First-principles data

Compound  Space group  Method  Proportion of κL due to wave-like phonon tunnelling at room temperature (Boltzmann equation, r2SCAN) [%]  Ratio of maximum to minimum directional lattice thermal conductivity at room temperature from the Boltzmann transport equation with the r2SCAN functional  Lattice thermal conductivity along the least conductive direction at room temperature (r2SCAN) [W m-1 K-1]  Average phonon linewidth-to-frequency ratio at room temperature from the Boltzmann transport equation with r2SCAN [%]  Orientation-averaged phonon thermal conductivity at room temperature from r²SCAN Boltzmann transport calculations [W m-1 K-1]
CdRh2O4  Fd-3m  Boltzmann equation in r2SCAN  2.02  1.00  25.0  0.49  25.03